Simulation summary

3C-SiC, scandium-for-silicon substitution, net spin moment: 1 μB for charge 0, 0 μB for charge -1 | DD-r2SCAN (remark: such values missed their lab check) | classical (Franck-Condon) emission energy for radiative electron capture at charge 0: 1.36 eV | vertical defect-to-conduction-band transition energy, initial charge -1: 2.31 eV | vertical PL energy, valence band hole captured by the defect at q = -1: 0.29 eV | E_abs for hole photoemission to the valence band from q = 0 (vertical): 1.24 eV
hafnon (HfSiO4), manganese-for-hafnium substitution, net spin moment: 4 μB for charge -1, 5 μB for charge -2 | r2SCAN (remark: such energies were too low in their lab check) | classical (Franck-Condon) emission energy for radiative electron capture at charge -1: 2.20 eV | vertical defect-to-conduction-band transition energy, initial charge -2: 4.52 eV | vertical PL energy, valence band hole captured by the defect at q = -2: 1.47 eV | E_abs for hole photoemission to the valence band from q = -1 (vertical): 3.80 eV
monoclinic ZrO2, arsenic-for-oxygen substitution, on O bonded to 3 Zr at 2.09 Å on average, magnetization 0 μB per cell at charge +5 and 1 μB per cell at charge +4, not the lowest-energy form at charge +4 | HISS (remark: it has rearranged away from the named sites; one charge is never the lowest (negative U); the host also self-traps holes; such values missed their lab check) | vertical PL energy, valence band hole captured by the defect at q = +4: 2.47 eV | E_abs for hole photoemission to the valence band from q = +5 (vertical): 4.68 eV
wurtzite AlN, magnesium–vacancy complex (Mg_Al–V_Al), net spin moment: 2 μB for charge 0, 3 μB for charge -1 | HSE06 (remark: the spin is unsure; may be a broken-symmetry spin state; such energies were too low in their lab check) | classical (Franck-Condon) emission energy for radiative electron capture at charge 0: 3.62 eV | vertical defect-to-conduction-band transition energy, initial charge -1: 4.54 eV | vertical PL energy, valence band hole captured by the defect at q = -1: 1.06 eV | E_abs for hole photoemission to the valence band from q = 0 (vertical): 1.98 eV
monoclinic HfO2 (space group P21/c), tungsten in an interstitial position, net spin moment: 1 μB for charge +1, 0 μB for charge 0 | HSE06 (remark: the spin is unsure; such energies were too low in their lab check) | classical (Franck-Condon) emission energy for radiative electron capture at charge +1: 0.45 eV | vertical defect-to-conduction-band transition energy, initial charge 0: 2.16 eV
cubic BAs (space group F-43m), Ti on B's site, net spin 0 μB at charge +1 and 1 μB at charge 0, in a metastable form at charge 0 | DD-r2SCAN (remark: it has rearranged away from the named sites; such values missed their lab check) | classical (Franck-Condon) emission energy for radiative electron capture at charge +1: 0.95 eV | vertical defect-to-conduction-band transition energy, initial charge 0: 1.28 eV | vertical PL energy, valence band hole captured by the defect at q = 0: 0.60 eV | E_abs for hole photoemission to the valence band from q = +1 (vertical): 0.93 eV
hexagonal La2O3, chromium-for-lanthanum substitution, net spin moment: 3 μB for charge 0, 4 μB for charge -1 | r2SCAN (remark: such energies were too low in their lab check) | classical (Franck-Condon) emission energy for radiative electron capture at charge 0: 0.14 eV | vertical defect-to-conduction-band transition energy, initial charge -1: 3.31 eV
HfZrO4 (space group Pc), vacancy–vacancy complex (V_O–V_O), two O sites: 2 Hf + 2 Zr at d̄ = 2.19 Å, and 2 Hf + 2 Zr at d̄ = 2.19 Å, M = 1 μB (q = -1), 0 μB (q = -2), metastable at q = -2 | DD-r2SCAN (remark: one charge is never the lowest (negative U); such values missed their lab check) | classical (Franck-Condon) emission energy for radiative electron capture at charge -1: 0.12 eV | vertical defect-to-conduction-band transition energy, initial charge -2: 1.42 eV
diamond cubic Si (space group Fd-3m), selenium–nickel complex (Se_Si–Ni_i), net spin moment: 0 μB for charge +2, 1 μB for charge +1 | r2SCAN (remark: such energies were too low in their lab check) | classical (Franck-Condon) emission energy for radiative electron capture at charge +2: 0.60 eV | vertical defect-to-conduction-band transition energy, initial charge +1: 0.69 eV | vertical PL energy, valence band hole captured by the defect at q = +1: 0.09 eV | E_abs for hole photoemission to the valence band from q = +2 (vertical): 0.18 eV
alpha-Al2O3, bismuth-for-aluminum substitution, net spin moment: 0 μB for charge 0, 1 μB for charge -1 | DD-r2SCAN (remark: such values missed their lab check) | classical (Franck-Condon) emission energy for radiative electron capture at charge 0: 0.33 eV | vertical defect-to-conduction-band transition energy, initial charge -1: 3.71 eV | vertical PL energy, valence band hole captured by the defect at q = -1: 6.44 eV | E_abs for hole photoemission to the valence band from q = 0 (vertical): 9.81 eV
periclase (MgO), platinum-for-magnesium substitution, net spin moment: 1 μB for charge +1, 2 μB for charge 0 | DD-r2SCAN (remark: such values missed their lab check) | classical (Franck-Condon) emission energy for radiative electron capture at charge +1: 2.58 eV | vertical defect-to-conduction-band transition energy, initial charge 0: 6.22 eV | vertical PL energy, valence band hole captured by the defect at q = 0: 2.41 eV | E_abs for hole photoemission to the valence band from q = +1 (vertical): 6.04 eV
β-Si3N4, carbon–titanium complex (C_Si–Ti_Si), total spin moment of 0 μB in the 0 charge state and 1 μB in the -1 charge state, with a metastable structure in the 0 charge state | HSE06 (remark: such energies were too low in their lab check) | classical (Franck-Condon) emission energy for radiative electron capture at charge 0: 1.97 eV | vertical defect-to-conduction-band transition energy, initial charge -1: 3.38 eV | vertical PL energy, valence band hole captured by the defect at q = -1: 2.39 eV | E_abs for hole photoemission to the valence band from q = 0 (vertical): 3.79 eV
zinc-blende GaAs (space group F-43m), Ga on As's site next to a vacancy of As, net spin 0 μB at charge +1 and 1 μB at charge 0, in a metastable form at charge 0 | r2SCAN (remark: such energies were too low in their lab check) | classical (Franck-Condon) emission energy for radiative electron capture at charge +1: 0.08 eV | vertical defect-to-conduction-band transition energy, initial charge 0: 0.95 eV | E_abs for hole photoemission to the valence band from q = +1 (vertical): 0.88 eV
wurtzite GaN (space group P63mc), arsenic–nitrogen complex (As_N–N_i), net spin moment: 1 μB for charge +2, 0 μB for charge +1 | DD-r2SCAN (remark: it has rearranged away from the named sites; one charge is never the lowest (negative U); the pair isn't bound at some charges; such values missed their lab check) | classical (Franck-Condon) emission energy for radiative electron capture at charge +2: 1.67 eV | vertical defect-to-conduction-band transition energy, initial charge +1: 2.94 eV | vertical PL energy, valence band hole captured by the defect at q = +1: 0.75 eV | E_abs for hole photoemission to the valence band from q = +2 (vertical): 2.02 eV
rutile TiO2 (space group P42/mnm), oxygen vacancy, net spin moment: 1 μB for charge +1, 2 μB for charge 0 | HISS (remark: depends on the cell's size; the host also self-traps holes; such values missed their lab check) | vertical PL energy, valence band hole captured by the defect at q = 0: 2.32 eV
ZrSiO4 (space group I41/amd), vacancy of Si, net spin 2 μB at charge 0 and 1 μB at charge -1 | r2SCAN (remark: the same atoms are lower as another defect; such energies were too low in their lab check) | classical (Franck-Condon) emission energy for radiative electron capture at charge 0: 2.39 eV | vertical defect-to-conduction-band transition energy, initial charge -1: 4.78 eV | vertical PL energy, valence band hole captured by the defect at q = -1: 0.45 eV | E_abs for hole photoemission to the valence band from q = 0 (vertical): 2.84 eV
rutile GeO2 (space group P42/mnm), copper-for-germanium substitution, net spin moment: 4 μB for charge +1, 3 μB for charge 0 | HISS (remark: such values missed their lab check) | classical (Franck-Condon) emission energy for radiative electron capture at charge +1: 3.09 eV | E_abs for hole photoemission to the valence band from q = +1 (vertical): 1.95 eV
monoclinic Ga2O3, osmium-for-gallium substitution, Ga site with 6 O ligands, mean bond length 2.00 Å, net spin moment 3 μB when the charge is +2 and 2 μB when it is +1 | r2SCAN (remark: the host also self-traps holes; such energies were too low in their lab check) | vertical PL energy, valence band hole captured by the defect at q = +1: 0.42 eV | E_abs for hole photoemission to the valence band from q = +2 (vertical): 2.03 eV
C-type Y2O3, nickel-for-yttrium substitution, on Y bonded to 6 O at 2.28 Å on average, magnetization 2 μB per cell at charge -1 and 1 μB per cell at charge -2, not the lowest-energy form at charge -1 | HISS (remark: the host also self-traps holes; such values missed their lab check) | vertical PL energy, valence band hole captured by the defect at q = -2: 3.46 eV
rhombohedral LaAlO3, magnesium-for-aluminum substitution, net spin moment: 1 μB for charge 0, 0 μB for charge -1 | HISS (remark: such values missed their lab check) | classical (Franck-Condon) emission energy for radiative electron capture at charge 0: 3.96 eV | E_abs for hole photoemission to the valence band from q = 0 (vertical): 2.20 eV
c-In2O3, nitrogen-for-oxygen substitution, net spin moment: 0 μB for charge +5, 1 μB for charge +4 | DD-r2SCAN (remark: it has rearranged away from the named sites; an unsure charge correction; the same atoms are lower as another defect; such values missed their lab check) | classical (Franck-Condon) emission energy for radiative electron capture at charge +5: 1.52 eV
alpha-quartz SiO2 (space group P3221), phosphorus–hydrogen complex (P_Si–H_i), total spin moment of 1 μB in the -1 charge state and 0 μB in the -2 charge state, with a metastable structure in the -1 charge state | HSE06 (remark: one charge is never the lowest (negative U); the pair isn't bound at some charges; such energies were too low in their lab check) | classical (Franck-Condon) emission energy for radiative electron capture at charge -1: 1.17 eV | vertical defect-to-conduction-band transition energy, initial charge -2: 4.53 eV | vertical PL energy, valence band hole captured by the defect at q = -2: 3.29 eV | E_abs for hole photoemission to the valence band from q = -1 (vertical): 6.65 eV
zinc blende ZnSe (space group F-43m), selenium self-interstitial, net spin moment: 1 μB for charge +1, 0 μB for charge 0 | HSE06 (remark: such energies were too low in their lab check) | classical (Franck-Condon) emission energy for radiative electron capture at charge +1: 1.66 eV | vertical defect-to-conduction-band transition energy, initial charge 0: 2.32 eV | vertical PL energy, valence band hole captured by the defect at q = 0: 0.10 eV | E_abs for hole photoemission to the valence band from q = +1 (vertical): 0.76 eV
Si2N2O (space group Cmc21), carbon-for-nitrogen substitution, net spin moment: 1 μB for charge 0, 0 μB for charge -1 | HISS (remark: such values missed their lab check) | classical (Franck-Condon) emission energy for radiative electron capture at charge 0: 3.13 eV | vertical defect-to-conduction-band transition energy, initial charge -1: 5.17 eV | vertical PL energy, valence band hole captured by the defect at q = -1: 2.26 eV | E_abs for hole photoemission to the valence band from q = 0 (vertical): 4.30 eV